DFT results

Task: estimate the r²SCAN+rVV10 result for the (150) surface of CaRhAs2 in Cmcm.
Answer: surface energy 0.99 J/m^2

Task: estimate the r2SCAN meta-GGA result for the (001) surface of InGaN2 in I-42d (remark: may be polar).
Answer: surface energy 2.29 J/m^2

Q: What does r²SCAN+U give for monoclinic Li₂NiMn(PO₄)₂(102̄) surface in P2₁/m?
A: The surface energy is 0.67 J/m^2.

Q: What does r2SCAN meta-GGA give for tetragonal SrLaFeO₄(110) surface in I4mm?
A: The surface energy is 1.05 J/m^2.

Q: What does r2SCAN meta-GGA give for cubic Ca₆HfO₈(100) surface in Fm3̄m?
A: The surface energy is 0.84 J/m^2.

Task: estimate the r2SCAN meta-GGA result for tetragonal LaCoNiAs₂(103) surface in I4̄m2.
Answer: surface energy 0.80 J/m^2

Q: What does r²SCAN+rVV10 give for A-neodymium sesquioxide(0001) surface?
A: The surface energy is 1.14 J/m^2.

Q: What does r2SCAN meta-GGA give for monoclinic Mg(BrO₃)₂·H₂O(011) surface in P2₁/c?
A: The surface energy is 0.16 J/m^2.